Calculated properties

Formula; System; Functional; Remark; Result
P-doped SiGe (F-43m, 3.7×10²⁰ cm⁻³, 1.56% of Ge sites substituted); ordered alloy, periodic array of neutral dopants, at the undoped r2SCAN lattice, no spin-orbit coupling; TASK on r2SCAN geometries; the same calculation in HSE06 missed its lab check; "Drude effective mass of the dopant-free host with as many conduction electrons, modelled with rigid bands 0.323 mₑ; unscreened intraband plasma energy ħω_p of the dopant-free host with the Fermi level rigidly shifted to the same electron density 1.25 eV"
Si (Fd-3m) with Bi on 0.463% of the Si sites (2.3×10²⁰ cm⁻³); periodic array of neutral dopants, at the undoped r2SCAN lattice, no spin-orbit coupling; LAK on r2SCAN geometries; the same calculation in HSE06 missed its lab check; "Drude effective mass of the dopant-free host with as many conduction electrons, modelled with rigid bands 0.317 mₑ; unscreened intraband plasma energy ħω_p of the dopant-free host with the Fermi level rigidly shifted to the same electron density 0.999 eV"
P-doped SiGe (F-43m, 7.3×10²⁰ cm⁻³, 3.12% of Ge sites substituted); ordered alloy, periodic array of neutral dopants, at the undoped r2SCAN lattice, no spin-orbit coupling; TASK on r2SCAN geometries; the same calculation in HSE06 missed its lab check; "Drude effective mass of the dopant-free host with as many conduction electrons, modelled with rigid bands 0.353 mₑ; unscreened intraband plasma energy ħω_p of the dopant-free host with the Fermi level rigidly shifted to the same electron density 1.69 eV"
SiGe (F-43m) with P on 6.25% of the Si sites (1.5×10²¹ cm⁻³); ordered alloy, periodic array of neutral dopants, at the undoped r2SCAN lattice, no spin-orbit coupling; DFT (r2SCAN); the same calculation in HSE06 missed its lab check; "Drude effective mass of the dopant-free host with as many conduction electrons, modelled with rigid bands 0.393 mₑ; unscreened intraband plasma energy ħω_p of the dopant-free host with the Fermi level rigidly shifted to the same electron density 2.27 eV"
diamond-cubic Si (Fd-3m) with 3.12% of its atoms replaced by Tl (1.5×10²¹ cm⁻³); periodic array of neutral dopants, at the undoped r2SCAN lattice, no spin-orbit coupling; HSE06 on r2SCAN geometries; this method missed its lab check; "optical m* (undoped host, RBA, same hole density p) 0.394 mₑ; unscreened plasma frequency ħω_p (rigid-band model of the undoped host, same hole density) 2.33 eV"
boron-doped 4H-SiC (P6_3mc) containing 1.3×10²¹ cm⁻³ of substitutional B_Si (2.78% of that sublattice); periodic array of neutral dopants, site beside 4 C (hexagonal), at the undoped r2SCAN lattice, site symmetry 3m, no spin-orbit coupling; TASK on r2SCAN geometries; "the same calculation in HSE06 missed its lab check; another form is close in energy, and other methods may prefer it"; "optical m* (undoped host, RBA, same hole density p) 1.01 mₑ; unscreened plasma frequency ħω_p (rigid-band model of the undoped host, same hole density) 1.35 eV"
hexagonal 2H-MoSe2 (P63/mmc) with Se sites 1.56% occupied by As (5.0×10²⁰ dopants/cm³); bulk layered crystal, periodic array of neutral dopants, at the undoped r2SCAN+rVV10 lattice, no spin-orbit coupling; r2SCAN on r2SCAN+rVV10 geometries; the same calculation in HSE06 missed its lab check; "optical m* (undoped host, RBA, same hole density p) 0.997 mₑ; unscreened plasma frequency ħω_p (rigid-band model of the undoped host, same hole density) 0.835 eV"
Si (Fd-3m) doped with 0.781 at.% substitutional Al (3.9×10²⁰ cm⁻³); periodic array of neutral dopants, at the undoped r2SCAN lattice, no spin-orbit coupling; LAK on r2SCAN geometries; the same calculation in HSE06 missed its lab check; "optical m* (undoped host, RBA, same hole density p) 0.360 mₑ; unscreened plasma frequency ħω_p (rigid-band model of the undoped host, same hole density) 1.22 eV"
heavily Sb-doped Si3Ge (P-4m2) with 2.08% substitution on the Ge sublattice (2.5×10²⁰ cm⁻³); ordered alloy, periodic array of neutral dopants, at the undoped r2SCAN lattice, no spin-orbit coupling; LAK on r2SCAN geometries; "the same calculation in HSE06 missed its lab check; the sampled k-points may miss some valleys"; "optical mass of the pristine host at the same free-electron density with compensating jellium 0.450 mₑ; bare plasma frequency ω_p of the dopant-free host with equally many electrons in jellium 0.877 eV"
P-4m2 Si3Ge doped with 1.5×10²¹ cm⁻³ As (12.5% of the Ge sites); ordered alloy, periodic array of neutral dopants, at the undoped r2SCAN lattice, no spin-orbit coupling; TASK on r2SCAN geometries; "the same calculation in HSE06 missed its lab check; the sampled k-points may miss some valleys"; "optical mass of the pristine host at the same free-electron density with compensating jellium 0.450 mₑ; bare plasma frequency ω_p of the dopant-free host with equally many electrons in jellium 2.15 eV"
3C polytype of SiC (F-43m) with bismuth substituting for 6.25% of the carbon at a dopant density of 3.0×10²¹ cm⁻³; periodic array of neutral dopants, at the undoped r2SCAN lattice, no spin-orbit coupling; DFT (r2SCAN); the same calculation in HSE06 missed its lab check; "Drude effective mass of the dopant-free host with as many conduction electrons, modelled with rigid bands 0.413 mₑ; unscreened intraband plasma energy ħω_p of the dopant-free host with the Fermi level rigidly shifted to the same electron density 3.18 eV"
Si3Ge (P-4m2) with B on 6.25% of the Ge sites (7.5×10²⁰ cm⁻³); ordered alloy, periodic array of neutral dopants, at the undoped r2SCAN lattice, no spin-orbit coupling; HSE06 on r2SCAN geometries; this method missed its lab check; "optical m* (undoped host, RBA, same hole density p) 0.348 mₑ; unscreened plasma frequency ħω_p (rigid-band model of the undoped host, same hole density) 1.73 eV"
Mo-site-doped 2H-MoSe2 (P63/mmc) with an atomic ratio V/(Mo + V) of 2% (3.2×10²⁰ cm⁻³); bulk layered crystal, periodic array of neutral dopants, at the undoped r2SCAN+rVV10 lattice, no spin-orbit coupling; LAK on r2SCAN+rVV10 geometries; the same calculation in HSE06 missed its lab check; "optical m* (undoped host, RBA, same hole density p) 0.944 mₑ; unscreened plasma frequency ħω_p (rigid-band model of the undoped host, same hole density) 0.687 eV"
heavily Ga-doped Si3Ge (P-4m2) with 3.12% substitution on the Ge sublattice (3.8×10²⁰ cm⁻³); ordered alloy, periodic array of neutral dopants, at the undoped r2SCAN lattice, no spin-orbit coupling; LAK on r2SCAN geometries; the same calculation in HSE06 missed its lab check; "optical m* (undoped host, RBA, same hole density p) 0.340 mₑ; unscreened plasma frequency ħω_p (rigid-band model of the undoped host, same hole density) 1.24 eV"
P-4m2 Si3Ge doped with 1.5×10²¹ cm⁻³ Te (12.5% of the Ge sites); ordered alloy, periodic array of neutral dopants, at the undoped r2SCAN lattice, no spin-orbit coupling; TASK on r2SCAN geometries; "the same calculation in HSE06 missed its lab check; the sampled k-points may miss some valleys"; "optical mass of the pristine host at the same free-electron density with compensating jellium 0.449 mₑ; bare plasma frequency ω_p of the dopant-free host with equally many electrons in jellium 3.04 eV"
In-doped SiGe (F-43m, 7.3×10²⁰ cm⁻³, 3.12% of Si sites substituted); ordered alloy, periodic array of neutral dopants, at the undoped r2SCAN lattice, no spin-orbit coupling; LAK on r2SCAN geometries; the same calculation in HSE06 missed its lab check; "optical m* (undoped host, RBA, same hole density p) 0.334 mₑ; unscreened plasma frequency ħω_p (rigid-band model of the undoped host, same hole density) 1.74 eV"
Al-doped SiGe (F-43m, 8.7×10²⁰ cm⁻³, 3.7% of Ge sites substituted); ordered alloy, periodic array of neutral dopants, at the undoped r2SCAN lattice, no spin-orbit coupling; TASK on r2SCAN geometries; the same calculation in HSE06 missed its lab check; "optical m* (undoped host, RBA, same hole density p) 0.301 mₑ; unscreened plasma frequency ħω_p (rigid-band model of the undoped host, same hole density) 1.99 eV"
In-doped SiGe (F-43m, 7.3×10²⁰ cm⁻³, 3.12% of Ge sites substituted); ordered alloy, periodic array of neutral dopants, at the undoped r2SCAN lattice, no spin-orbit coupling; TASK on r2SCAN geometries; the same calculation in HSE06 missed its lab check; "optical m* (undoped host, RBA, same hole density p) 0.293 mₑ; unscreened plasma frequency ħω_p (rigid-band model of the undoped host, same hole density) 1.86 eV"
Mo-site-doped 2H-MoSe2 (P63/mmc) with an atomic ratio V/(Mo + V) of 3.12% (5.0×10²⁰ cm⁻³); bulk layered crystal, periodic array of neutral dopants, at the undoped r2SCAN+rVV10 lattice, no spin-orbit coupling; TASK on r2SCAN+rVV10 geometries; the same calculation in HSE06 missed its lab check; "optical m* (undoped host, RBA, same hole density p) 0.947 mₑ; unscreened plasma frequency ħω_p (rigid-band model of the undoped host, same hole density) 0.857 eV"
3C-SiC (F-43m) with As on 0.926% of the Si sites (4.5×10²⁰ cm⁻³); periodic array of neutral dopants, at the undoped r2SCAN lattice, no spin-orbit coupling; LAK on r2SCAN geometries; the same calculation in HSE06 missed its lab check; "Drude effective mass of the dopant-free host with as many conduction electrons, modelled with rigid bands 0.337 mₑ; unscreened intraband plasma energy ħω_p of the dopant-free host with the Fermi level rigidly shifted to the same electron density 1.35 eV"
Si3Ge (P-4m2) with Bi on 12.5% of the Ge sites (1.5×10²¹ cm⁻³); ordered alloy, periodic array of neutral dopants, at the undoped r2SCAN lattice, no spin-orbit coupling; HSE06 on r2SCAN geometries; this method missed its lab check; "Drude effective mass of the dopant-free host with as many conduction electrons, modelled with rigid bands 0.446 mₑ; unscreened intraband plasma energy ħω_p of the dopant-free host with the Fermi level rigidly shifted to the same electron density 2.16 eV"
hexagonal SiC (4H, P6₃mc) containing 3.8×10²⁰ As atoms/cm³ in place of 0.781% of the Si atoms; periodic array of neutral dopants, site beside 4 C (quasi-cubic), at the undoped r2SCAN lattice, site symmetry 3m, no spin-orbit coupling; DFT (r2SCAN); "the same calculation in HSE06 missed its lab check; another form is close in energy, and other methods may prefer it"; "Drude effective mass of the dopant-free host with as many conduction electrons, modelled with rigid bands 0.407 mₑ; unscreened intraband plasma energy ħω_p of the dopant-free host with the Fermi level rigidly shifted to the same electron density 1.13 eV"
Si (Fd-3m) with In on 3.12% of the Si sites (1.5×10²¹ cm⁻³); periodic array of neutral dopants, at the undoped r2SCAN lattice, no spin-orbit coupling; DFT (r2SCAN); the same calculation in HSE06 missed its lab check; "optical m* (undoped host, RBA, same hole density p) 0.393 mₑ; unscreened plasma frequency ħω_p (rigid-band model of the undoped host, same hole density) 2.33 eV"
arsenic-doped 4H-SiC (P6_3mc) containing 1.0×10²¹ cm⁻³ of substitutional As_C (2.08% of that sublattice); periodic array of neutral dopants, site beside 4 Si (hexagonal), at the undoped r2SCAN lattice, site symmetry 3m, no spin-orbit coupling; DFT (r2SCAN); "the same calculation in HSE06 missed its lab check; another form is close in energy, and other methods may prefer it"; "Drude effective mass of the dopant-free host with as many conduction electrons, modelled with rigid bands 0.430 mₑ; unscreened intraband plasma energy ħω_p of the dopant-free host with the Fermi level rigidly shifted to the same electron density 1.80 eV"